DFT results

## SrB4N4Te in P21/m, no. 11
r²SCAN+rVV10 results
formation energy from the elements: -1.48 eV per atom

## LiBaIn2I5 in Cmc21
r²SCAN+rVV10 results
formation energy from the elements: -1.20 eV per atom

## CrVO5 in Cm, no. 8
r²SCAN+U results
formation energy from the elements: -2.01 eV per atom

## Rb3GaAs2 in Ibam, no. 72
r2SCAN meta-GGA results
formation energy from the elements: -0.56 eV per atom

## LaPdGa2 in Cmcm
r2SCAN meta-GGA results
formation energy from the elements: -0.80 eV per atom

## RbIr2Si2 in I4/mmm
r2SCAN meta-GGA results
formation energy from the elements: -0.51 eV per atom

## Ag2BeCl4 in R-3
r2SCAN meta-GGA results
formation energy from the elements: -1.03 eV per atom

## GeNF in R-3m, no. 166
r²SCAN+D4 results
formation energy from the elements: -1.11 eV per atom

## Li3GdSi2 in P-3m1
r2SCAN meta-GGA results
formation energy from the elements: -0.33 eV per atom

## K2Cu9S6 in Pmm2
r2SCAN meta-GGA results
formation energy from the elements: -0.44 eV per atom

## DyBO3 in P-1, no. 2
r2SCAN meta-GGA results
formation energy from the elements: -3.36 eV per atom

## RaPb3 in Pm-3m
r²SCAN+rVV10 results
formation energy from the elements: -0.35 eV per atom

## TlZrTe2 in P3m1, no. 156
r²SCAN+rVV10 results
formation energy from the elements: -0.73 eV per atom

## WMoO6 in Pmn21
r²SCAN+rVV10 results
formation energy from the elements: -2.16 eV per atom

## CeZrNi2 in Pmmn, no. 59
r2SCAN meta-GGA results
formation energy from the elements: -0.34 eV per atom

## HfGeAs in P4/nmm, no. 129
GGA-PBEsol results
formation energy from the elements: -0.73 eV per atom

## CsPaO3 in R-3
r²SCAN+rVV10 results
formation energy from the elements: -3.29 eV per atom

## La3Pd4Zn4 in Immm, no. 71
r2SCAN meta-GGA results
formation energy from the elements: -0.72 eV per atom

## LaTh2Ni2 in Cmmm
r²SCAN+rVV10 results
formation energy from the elements: -0.25 eV per atom

## PaSiSe in I4/mmm, no. 139
r2SCAN meta-GGA results
formation energy from the elements: -1.11 eV per atom

## BaMg2(SO4)3 in R-3c
r2SCAN meta-GGA results
formation energy from the elements: -2.22 eV per atom

## Y2CAt2 in R-3m, no. 166
r²SCAN+rVV10 results
formation energy from the elements: -1.01 eV per atom

## LaAu in Cmcm
r2SCAN meta-GGA results
formation energy from the elements: -0.90 eV per atom

## SrLaPt in Cmcm, no. 63
GGA-PBE results
formation energy from the elements: -0.75 eV per atom